First-principles data

| Compound | Space group | Method | B_0 [GPa] |
|---|---|---|---|
| ordered Zr0.5Ti0.5Nb2Mo3 | C2/m, no. 12 | DFT-PBEsol | 210 |